Calculated properties

PET-OMat-S (machine-learned potential) gives rhombohedral barium strontium copper arsenide Ba2SrCu3As3 in R32, rhombohedral (R32 ordered phase, 58% dissimilar pairs) a ΔE relative to the R32 ordered structure (67% unlike pairs) of -1.103 meV/atom.